{"compound": "Ba3Pt4Al4", "space_group": "Cmcm, No. 63", "system": "r²SCAN meta-GGA geometry, axes labelled c, a, b from longest to shortest", "method": "DFT (r2SCAN)", "Sharvin conductance per unit area through the (001) plane [×10¹⁵ S/m²]": 0.286, "Sharvin conductance per unit area through the (100) plane [×10¹⁵ S/m²]": 0.271, "Sharvin conductance per unit area through the (010) plane [×10¹⁵ S/m²]": 0.217, "Sharvin conductance per unit area through the (110) plane [×10¹⁵ S/m²]": 0.247, "Sharvin conductance per unit area through the (101) plane [×10¹⁵ S/m²]": 0.285, "Sharvin conductance per unit area through the (011) plane [×10¹⁵ S/m²]": 0.254}
{"compound": "Y5Pd2In4", "space_group": "Pbam, No. 55", "system": "r2SCAN-optimized geometry with lattice parameters c < a < b", "method": "DFT (r2SCAN)", "Sharvin conductance per unit area through the (001) plane [×10¹⁵ S/m²]": 0.400, "Sharvin conductance per unit area through the (100) plane [×10¹⁵ S/m²]": 0.264, "Sharvin conductance per unit area through the (010) plane [×10¹⁵ S/m²]": 0.193, "Sharvin conductance per unit area through the (110) plane [×10¹⁵ S/m²]": 0.256, "Sharvin conductance per unit area through the (101) plane [×10¹⁵ S/m²]": 0.400, "Sharvin conductance per unit area through the (011) plane [×10¹⁵ S/m²]": 0.398}
{"compound": "CaNiGe", "space_group": "P4/nmm", "system": "r2SCAN structure", "method": "r2SCAN+SOC", "Sharvin conductance per unit area through the (001) plane [×10¹⁵ S/m²]": 0.335, "Sharvin conductance per unit area through the (100) plane [×10¹⁵ S/m²]": 0.704, "Sharvin conductance per unit area through the (110) plane [×10¹⁵ S/m²]": 0.715, "Sharvin conductance per unit area through the (101) plane [×10¹⁵ S/m²]": 0.632, "Sharvin conductance per unit area through the (111) plane [×10¹⁵ S/m²]": 0.669}
{"compound": "Sc3MgRu2", "space_group": "P4/mmm", "system": "r2SCAN structure", "method": "hybrid DFT (HSE06)", "Sharvin conductance per unit area through the (001) plane [×10¹⁵ S/m²]": 0.556, "Sharvin conductance per unit area through the (100) plane [×10¹⁵ S/m²]": 0.522, "Sharvin conductance per unit area through the (110) plane [×10¹⁵ S/m²]": 0.591, "Sharvin conductance per unit area through the (101) plane [×10¹⁵ S/m²]": 0.566, "Sharvin conductance per unit area through the (111) plane [×10¹⁵ S/m²]": 0.603}
{"compound": "Ta3AlC2", "space_group": "P6_3/mmc, No. 194", "method": "DFT-PBEsol", "remark": "not checked against measurements", "Sharvin conductance per unit area through the (0001) plane [×10¹⁵ S/m²]": 0.0936, "Sharvin conductance per unit area through the (10-10) plane [×10¹⁵ S/m²]": 0.113, "Sharvin conductance per unit area through the (11-20) plane [×10¹⁵ S/m²]": 0.113, "Sharvin conductance per unit area through the (10-11) plane [×10¹⁵ S/m²]": 0.112, "ballistic conductance per area, mean over all planes [×10¹⁵ S/m²]": 0.108}
{"compound": "Nb2AlC MAX phase", "method": "TASK", "remark": "not checked against measurements", "Sharvin conductance per unit area through the (0001) plane [×10¹⁵ S/m²]": 0.252, "Sharvin conductance per unit area through the (10-10) plane [×10¹⁵ S/m²]": 0.660, "Sharvin conductance per unit area through the (11-20) plane [×10¹⁵ S/m²]": 0.671, "Sharvin conductance per unit area through the (10-11) plane [×10¹⁵ S/m²]": 0.653, "ballistic conductance per area, mean over all planes [×10¹⁵ S/m²]": 0.560}
{"compound": "β-ZrSi", "space_group": "Cmcm", "system": "r2SCAN structure, axes c < a < b", "method": "DFT (r2SCAN)", "Sharvin conductance per unit area through the (111) plane [×10¹⁵ S/m²]": 0.313}
{"compound": "CaCu5", "space_group": "P6/mmm, No. 191", "method": "DFT (r2SCAN)", "remark": "not checked against measurements", "Sharvin conductance per unit area through the (0001) plane [×10¹⁵ S/m²]": 0.926, "Sharvin conductance per unit area through the (10-10) plane [×10¹⁵ S/m²]": 0.642, "Sharvin conductance per unit area through the (11-20) plane [×10¹⁵ S/m²]": 0.662, "Sharvin conductance per unit area through the (10-11) plane [×10¹⁵ S/m²]": 0.869, "ballistic conductance per area, mean over all planes [×10¹⁵ S/m²]": 0.775}
{"compound": "BaNi2P2", "space_group": "I4/mmm, No. 139", "system": "r2SCAN-optimized geometry", "method": "DFT-PBEsol", "Sharvin conductance per unit area through the (001) plane [×10¹⁵ S/m²]": 0.412, "Sharvin conductance per unit area through the (100) plane [×10¹⁵ S/m²]": 0.838, "Sharvin conductance per unit area through the (110) plane [×10¹⁵ S/m²]": 0.838, "Sharvin conductance per unit area through the (101) plane [×10¹⁵ S/m²]": 0.820, "Sharvin conductance per unit area through the (111) plane [×10¹⁵ S/m²]": 0.828}
{"compound": "Mo3B2", "space_group": "P4/mbm, No. 127", "method": "RPBE", "remark": "not checked against measurements", "Sharvin conductance per unit area through the (001) plane [×10¹⁵ S/m²]": 0.762, "Sharvin conductance per unit area through the (100) plane [×10¹⁵ S/m²]": 0.890, "Sharvin conductance per unit area through the (110) plane [×10¹⁵ S/m²]": 0.864, "Sharvin conductance per unit area through the (101) plane [×10¹⁵ S/m²]": 0.763, "Sharvin conductance per unit area through the (111) plane [×10¹⁵ S/m²]": 0.777, "ballistic conductance per area, mean over all planes [×10¹⁵ S/m²]": 0.831}
{"compound": "Cu3Al", "space_group": "Pmmn", "system": "r2SCAN structure, axes a < c < b", "method": "DFT-PBEsol", "Sharvin conductance per unit area through the (111) plane [×10¹⁵ S/m²]": 0.995}
{"compound": "BaZnGe", "space_group": "P63/mmc", "system": "r2SCAN structure", "method": "hybrid DFT (HSE06)", "Sharvin conductance per unit area through the (0001) plane [×10¹⁵ S/m²]": 0.0494, "Sharvin conductance per unit area through the (10-10) plane [×10¹⁵ S/m²]": 0.0861, "Sharvin conductance per unit area through the (11-20) plane [×10¹⁵ S/m²]": 0.0864, "Sharvin conductance per unit area through the (10-11) plane [×10¹⁵ S/m²]": 0.0829}
{"compound": "AlB2-type ZrB2", "system": "r2SCAN-optimized geometry", "method": "DFT-PBEsol", "Sharvin conductance per unit area through the (0001) plane [×10¹⁵ S/m²]": 0.301, "Sharvin conductance per unit area through the (10-10) plane [×10¹⁵ S/m²]": 0.326, "Sharvin conductance per unit area through the (11-20) plane [×10¹⁵ S/m²]": 0.328, "Sharvin conductance per unit area through the (10-11) plane [×10¹⁵ S/m²]": 0.324}
{"compound": "Y11Ni4In9", "space_group": "Cmmm, No. 65", "system": "r2SCAN-optimized geometry with lattice parameters c < a < b", "method": "DFT (r2SCAN)", "Sharvin conductance per unit area through the (111) plane [×10¹⁵ S/m²]": 0.385}
{"compound": "Y3Pd4", "space_group": "R-3", "system": "r2SCAN structure", "method": "hybrid DFT (HSE06)", "Sharvin conductance per unit area through the (0001) plane [×10¹⁵ S/m²]": 0.309, "Sharvin conductance per unit area through the (10-10) plane [×10¹⁵ S/m²]": 0.289, "Sharvin conductance per unit area through the (11-20) plane [×10¹⁵ S/m²]": 0.291, "Sharvin conductance per unit area through the (10-11) plane [×10¹⁵ S/m²]": 0.302}
{"compound": "CuBi", "space_group": "Pmma, No. 51", "system": "r²SCAN meta-GGA geometry, axes labelled c, a, b from longest to shortest", "method": "LAK", "remark": "without dispersion, so weakly bound layers or chains may lie too far apart", "Sharvin conductance per unit area through the (111) plane [×10¹⁵ S/m²]": 0.430}
{"compound": "Pd2Be", "space_group": "I4/mmm, No. 139", "system": "r2SCAN-optimized geometry", "method": "r2SCAN+SOC", "Sharvin conductance per unit area through the (001) plane [×10¹⁵ S/m²]": 0.752, "Sharvin conductance per unit area through the (100) plane [×10¹⁵ S/m²]": 0.850, "Sharvin conductance per unit area through the (110) plane [×10¹⁵ S/m²]": 0.842, "Sharvin conductance per unit area through the (101) plane [×10¹⁵ S/m²]": 0.826, "Sharvin conductance per unit area through the (111) plane [×10¹⁵ S/m²]": 0.845}
{"compound": "CaCuIn2", "space_group": "Cmcm, No. 63", "system": "r2SCAN-optimized geometry with lattice parameters a < c < b", "method": "DFT (r2SCAN)", "Sharvin conductance per unit area through the (111) plane [×10¹⁵ S/m²]": 0.411}
{"compound": "body-centered cubic Mo", "system": "r2SCAN-optimized geometry", "method": "DFT-PBEsol", "Sharvin conductance per unit area through the (001) plane [×10¹⁵ S/m²]": 1.27, "Sharvin conductance per unit area through the (110) plane [×10¹⁵ S/m²]": 1.20, "Sharvin conductance per unit area through the (111) plane [×10¹⁵ S/m²]": 1.25}
{"compound": "TaBe12", "space_group": "I4/mmm, No. 139", "system": "r2SCAN-optimized geometry", "method": "hybrid DFT (HSE06)", "Sharvin conductance per unit area through the (001) plane [×10¹⁵ S/m²]": 0.586, "Sharvin conductance per unit area through the (100) plane [×10¹⁵ S/m²]": 0.392, "Sharvin conductance per unit area through the (110) plane [×10¹⁵ S/m²]": 0.412, "Sharvin conductance per unit area through the (101) plane [×10¹⁵ S/m²]": 0.544, "Sharvin conductance per unit area through the (111) plane [×10¹⁵ S/m²]": 0.519}
{"compound": "LuAl", "space_group": "Pbcm", "system": "r2SCAN structure, axes c < a < b", "method": "DFT-PBEsol", "Sharvin conductance per unit area through the (001) plane [×10¹⁵ S/m²]": 0.460, "Sharvin conductance per unit area through the (100) plane [×10¹⁵ S/m²]": 0.288, "Sharvin conductance per unit area through the (010) plane [×10¹⁵ S/m²]": 0.303, "Sharvin conductance per unit area through the (110) plane [×10¹⁵ S/m²]": 0.304, "Sharvin conductance per unit area through the (101) plane [×10¹⁵ S/m²]": 0.392, "Sharvin conductance per unit area through the (011) plane [×10¹⁵ S/m²]": 0.429}
{"compound": "YNiAl2", "space_group": "Cmcm, No. 63", "system": "r2SCAN-optimized geometry with lattice parameters a < c < b", "method": "r2SCAN+SOC", "Sharvin conductance per unit area through the (111) plane [×10¹⁵ S/m²]": 0.483}
{"compound": "LaRh2Si2", "space_group": "I4/mmm, No. 139", "system": "r2SCAN-optimized geometry", "method": "DFT-PBEsol", "Sharvin conductance per unit area through the (001) plane [×10¹⁵ S/m²]": 0.583, "Sharvin conductance per unit area through the (100) plane [×10¹⁵ S/m²]": 0.415, "Sharvin conductance per unit area through the (110) plane [×10¹⁵ S/m²]": 0.407, "Sharvin conductance per unit area through the (101) plane [×10¹⁵ S/m²]": 0.460, "Sharvin conductance per unit area through the (111) plane [×10¹⁵ S/m²]": 0.437}
{"compound": "IrGe", "space_group": "Pnma, No. 62", "system": "r²SCAN meta-GGA geometry, axes labelled c, a, b from longest to shortest", "method": "hybrid DFT (HSE06)", "Sharvin conductance per unit area through the (111) plane [×10¹⁵ S/m²]": 0.728}
{"compound": "C15 Al2Ca", "space_group": "Fd-3m", "method": "TASK", "remark": "not checked against measurements", "Sharvin conductance per unit area through the (001) plane [×10¹⁵ S/m²]": 0.623, "Sharvin conductance per unit area through the (110) plane [×10¹⁵ S/m²]": 0.610, "Sharvin conductance per unit area through the (111) plane [×10¹⁵ S/m²]": 0.572, "ballistic conductance per area, mean over all planes [×10¹⁵ S/m²]": 0.611}
{"compound": "Sr4In2N", "space_group": "I41/amd", "system": "r2SCAN structure", "method": "DFT (r2SCAN)", "Sharvin conductance per unit area through the (001) plane [×10¹⁵ S/m²]": 0.0482, "Sharvin conductance per unit area through the (100) plane [×10¹⁵ S/m²]": 0.213, "Sharvin conductance per unit area through the (110) plane [×10¹⁵ S/m²]": 0.222, "Sharvin conductance per unit area through the (101) plane [×10¹⁵ S/m²]": 0.211, "Sharvin conductance per unit area through the (111) plane [×10¹⁵ S/m²]": 0.221}
{"compound": "Pd5SnP", "space_group": "P4/mmm, No. 123", "system": "r2SCAN-optimized geometry", "method": "hybrid DFT (HSE06)", "Sharvin conductance per unit area through the (001) plane [×10¹⁵ S/m²]": 0.538, "Sharvin conductance per unit area through the (100) plane [×10¹⁵ S/m²]": 0.468, "Sharvin conductance per unit area through the (110) plane [×10¹⁵ S/m²]": 0.530, "Sharvin conductance per unit area through the (101) plane [×10¹⁵ S/m²]": 0.504, "Sharvin conductance per unit area through the (111) plane [×10¹⁵ S/m²]": 0.518}
{"compound": "B32 LiCd", "system": "r2SCAN-optimized geometry", "method": "LAK", "Sharvin conductance per unit area through the (001) plane [×10¹⁵ S/m²]": 0.756, "Sharvin conductance per unit area through the (110) plane [×10¹⁵ S/m²]": 0.734, "Sharvin conductance per unit area through the (111) plane [×10¹⁵ S/m²]": 0.762}
{"compound": "TiPdSi", "space_group": "Pnma, No. 62", "system": "r²SCAN meta-GGA geometry, axes labelled c, a, b from longest to shortest", "method": "DFT-PBEsol", "Sharvin conductance per unit area through the (001) plane [×10¹⁵ S/m²]": 0.0754, "Sharvin conductance per unit area through the (100) plane [×10¹⁵ S/m²]": 0.0736, "Sharvin conductance per unit area through the (010) plane [×10¹⁵ S/m²]": 0.0808, "Sharvin conductance per unit area through the (110) plane [×10¹⁵ S/m²]": 0.0814, "Sharvin conductance per unit area through the (101) plane [×10¹⁵ S/m²]": 0.0721, "Sharvin conductance per unit area through the (011) plane [×10¹⁵ S/m²]": 0.0804}
{"compound": "MgCo6Ge6", "space_group": "P6/mmm, No. 191", "system": "r2SCAN-optimized geometry", "method": "LAK", "Sharvin conductance per unit area through the (0001) plane [×10¹⁵ S/m²]": 0.804, "Sharvin conductance per unit area through the (10-10) plane [×10¹⁵ S/m²]": 0.191, "Sharvin conductance per unit area through the (11-20) plane [×10¹⁵ S/m²]": 0.195, "Sharvin conductance per unit area through the (10-11) plane [×10¹⁵ S/m²]": 0.447}
{"compound": "Cs5Cd2Tl11", "space_group": "Amm2", "system": "r2SCAN structure, axes a < c < b", "method": "hybrid DFT (HSE06)", "Sharvin conductance per unit area through the (001) plane [×10¹⁵ S/m²]": 0.0275, "Sharvin conductance per unit area through the (100) plane [×10¹⁵ S/m²]": 0.222, "Sharvin conductance per unit area through the (010) plane [×10¹⁵ S/m²]": 0.0398, "Sharvin conductance per unit area through the (110) plane [×10¹⁵ S/m²]": 0.212, "Sharvin conductance per unit area through the (101) plane [×10¹⁵ S/m²]": 0.205, "Sharvin conductance per unit area through the (011) plane [×10¹⁵ S/m²]": 0.0331}
{"compound": "SrHg2In2", "space_group": "I4/mmm, No. 139", "system": "r2SCAN-optimized geometry", "method": "LAK", "Sharvin conductance per unit area through the (001) plane [×10¹⁵ S/m²]": 0.394, "Sharvin conductance per unit area through the (100) plane [×10¹⁵ S/m²]": 0.528, "Sharvin conductance per unit area through the (110) plane [×10¹⁵ S/m²]": 0.515, "Sharvin conductance per unit area through the (101) plane [×10¹⁵ S/m²]": 0.531, "Sharvin conductance per unit area through the (111) plane [×10¹⁵ S/m²]": 0.515}